Simulation summary

With LDA (VWN), we obtain for tetragonal Y$_2$GaN$_3$ (#139) a direction-averaged hole mass m$_h$ (harmonic mean) of 0.358 m_0. Calculations on α-GeSe (Pnma) (+1.5% uniaxial strain along [001], other dimensions held) with r2SCAN+rVV10 yield a direction-averaged hole mass m$_h$ (harmonic mean) of 1.037 m_0, an energy difference ΔE with respect to the unstrained lattice of 0.369 meV per atom and a uniaxial stress (tension positive) of 0.523 GPa. Calculations on orthorhombic SiO$_2$ (#46) with PBE+D3 (remark: doubtful) yield a direction-averaged hole mass m$_h$ (harmonic mean) of 3.760 m_0. Calculations on rhombohedral Cd$_3$Zn$_2$O$_5$ (#166) (same cell size and shape as Mg$_3$Zn$_2$O$_5$) with DFT (PBEsol) yield a direction-averaged hole mass m$_h$ (harmonic mean) of 0.627 m_0. With DFT (PBE), we obtain for orthorhombic NaLuTi$_2$O$_6$ (#38) a direction-averaged hole mass m$_h$ (harmonic mean) of 1.553 m_0. Calculations on a sheet of Bi$_2$S$_3$ (under an in-plane biaxial strain of +2%) with DFT (r2SCAN) yield a direction-averaged hole mass m$_h$ (harmonic mean) of 1.737 m_0, an energy difference ΔE with respect to the unstrained lattice of 3.303 meV per atom and a mean in-plane stress (σ$_{xx}$ + σ$_{yy}$)/2 (negative in compression) of 0.652 N/m. With DFT (PBEsol), we obtain for monoclinic In$_2$GaAlSe$_6$ (#8) a direction-averaged hole mass m$_h$ (harmonic mean) of 0.667 m_0. With mBJ, we obtain for Zn2TiGeO6 (R3) a direction-averaged hole mass m$_h$ (harmonic mean) of 2.931 m_0. Calculations on cubic perovskite PbHfO$_3$ with revTPSS (remark: doubtful) yield a direction-averaged hole mass m$_h$ (harmonic mean) of 0.462 m_0. With AM05, we obtain for trigonal Sr$_3$O$_2$Se (#164) a direction-averaged hole mass m$_h$ (harmonic mean) of 0.604 m_0. With DFT (PBE), we obtain for ScTaO4 (I41/a) (+3.38% shear strain between [110] and [001]) a direction-averaged hole mass m$_h$ (harmonic mean) of 1.810 m_0, an energy difference ΔE with respect to the unstrained lattice of 0.038 meV per atom and a shear stress component of 0.011 GPa. With DFT (PBE), we obtain for a sheet of HfZrSe4 a direction-averaged hole mass m$_h$ (harmonic mean) of 0.171 m_0. Calculations on orthorhombic Ba$_2$CdHgTe$_4$ (#31) with DFT (PBEsol) yield a direction-averaged hole mass m$_h$ (harmonic mean) of 0.298 m_0. Calculations on rhombohedral In$_3$GaO$_6$ (#146) with DFT (PBE) (remark: doubtful) yield a direction-averaged hole mass m$_h$ (harmonic mean) of 1.714 m_0. Calculations on Sr2SeSO2 (Cc) (+2% biaxial strain in the (001) plane) with PBE+D4 (remark: doubtful) yield a direction-averaged hole mass m$_h$ (harmonic mean) of 1.936 m_0. Calculations on trigonal SnSi$_7$C$_8$ (#156) with GFN1-xTB (tight binding) yield a direction-averaged hole mass m$_h$ (harmonic mean) of 1.241 m_0, a G$_{VRH}$ of 125.9 GPa, a Hill-averaged Young's modulus of 312.6 GPa, a c$_{11}$ of 397.0 GPa and a c$_{12}$ of 126.9 GPa.